| Compound | Symmetry | Functional | Longest distance from Ag to its first shell of neighbours [Å] |
|---|---|---|---|
| orthorhombic BiAg2AsSe4 | Imma, #74 | r²SCAN | 2.934 |